First-principles data

compound & case & functional & remark & log10(k/s⁻¹) from the adsorbed state at 250 °C \\
\hline
methylated amorphous SiO2 (a model of SiOCH), with 2.8 Si-CH3 and 1.4 OH per nm², carrying the product of O-H* + Ru(cymene)(chd) → O-Ru(cymene)(chd·H)* & reaction Ru(cymene)(chd·H)* + H2 → RuH(cymene)(chd·H)* + H* (with that H on an atom that held the fragment), cell footprint 1.45 nm², gas pressure set to 10 Pa & transition-state theory on rev-vdW-DF2//r²SCAN+rVV10 & not checked against measurements; a lower path may exist; one patch of a glass that a learned potential made; the slab may have a lower form; with estimated vibrations & 1.5 \\
amorphous Si3N4 with 4.3 NH2 and 4.3 NH per nm² & reaction SiMe3(NHSiMe3) → hmds* + H* (by N-H scission, opening one of the surface's Si-N bonds; SiMe3(NHSiMe3) = hexamethyldisilazane), 1.16 nm² cell, gas at 10 Pa & transition-state theory on rev-vdW-DF2//r²SCAN+rVV10 & this method missed its lab check on sticking probabilities; its edge-sharing tetrahedra may be unusually reactive; one patch of a glass that a learned potential made; the saddle covers only part of the step; the slab has a lower form; with estimated vibrations & -9.1 \\
bare W(110) slab & reaction [CH3O3S]* + HfCl4 → Cl* + [CH3O3S]HfCl3* at a full inhibitor layer of methanesulfonic acid (bound by MeSO3H → CH3SO3* + ½ H2; 6.1 per nm²), cell footprint 1.48 nm², gas pressure set to 10 Pa & transition-state theory on rev-vdW-DF2//r²SCAN+rVV10 & not checked against measurements; with estimated vibrations & -13.4 \\
amorphous Al2O3 with 7.2×10¹⁴ OH/cm² & reaction O-H* + Hf(NMe2)4 → O-Hf(NMe2)3* + HNMe2 (Hf(NMe2)4 = tetrakis(dimethylamido)hafnium) at a full inhibitor layer of aniline (bound by aniline + OH* → C6H6N* + H2O; 4.5 per nm²), less one molecule per cell,, cell footprint 1.11 nm², gas pressure set to 10 Pa & transition-state theory on HSE06-D3(BJ)//r²SCAN+rVV10 & not checked against measurements; from a constrained structure, not a true saddle; one patch of a glass that a learned potential made; the slab has a lower form; with estimated vibrations & -35.0 \\
amorphous HfO2 with 6.7×10¹⁴ OH/cm² & reaction O-[C4H12NSi]* + HfI4 → O-HfI3* + [C4H12NSi]I at a full inhibitor layer of bis(dimethylamino)dimethylsilane (bound by SiMe2(NMe2)2 + H* → SiC4H12N* + C2H7N; 1.7 per nm²), less one molecule per cell,, cell footprint 1.19 nm², gas pressure set to 10 Pa & transition-state theory on optB88-vdW//r²SCAN+rVV10 & not checked against measurements; one patch of a glass that a learned potential made; with estimated vibrations & -1.0 \\
TiN(111), with a full layer of O in the places of the next N, and H on one O in three & reaction Ru(tmm)(CO)3 → Ru(tmm)(CO)2* + CO (Ru(tmm)(CO)3 = tricarbonyl(trimethylenemethane)ruthenium) at a full inhibitor layer of trimethoxy(propyl)silane (bound by Si(nPr)(OMe)3 + H* → SiC5H13O2* + CH4O; 1.8 per nm²), 1.62 nm² cell, gas at 10 Pa & transition-state theory on rev-vdW-DF2//r²SCAN+rVV10 & not checked against measurements; from a constrained structure, not a true saddle; with estimated vibrations & -8.2 \\
bare Mo(110) & reaction MoCp2H2 → MoH(C5H5)2* + H* (MoCp2H2 = bis(cyclopentadienyl)dihydridomolybdenum) at a full inhibitor layer of (dimethylamino)trimethylsilane (bound by SiMe3(NMe2) → SiC5H14N* + ½ H2; 2.0 per nm²), 1.54 nm² cell, gas at 10 Pa & transition-state theory on rev-vdW-DF2//r²SCAN+rVV10 & not checked against measurements; from a constrained structure, not a true saddle; the inhibitors move aside, over an unknown barrier; the top may be a constrained point on the way into the layer; with estimated vibrations & 2.4 \\
bare Ru(0001) slab & reaction CoCp(CO)2 → Co(C5H5)(CO)* + CO* (CoCp(CO)2 = dicarbonyl(cyclopentadienyl)cobalt) at a full inhibitor layer of (dimethylamino)trimethylsilane (bound by SiMe3(NMe2) → SiC5H14N* + ½ H2; 1.9 per nm²), cell footprint 1.57 nm², gas pressure set to 10 Pa & transition-state theory on optB88-vdW//r²SCAN+rVV10 & not checked against measurements; from a constrained structure, not a true saddle; the inhibitors move aside, over an unknown barrier; the top may be a constrained point on the way into the layer; with estimated vibrations & 2.8 \\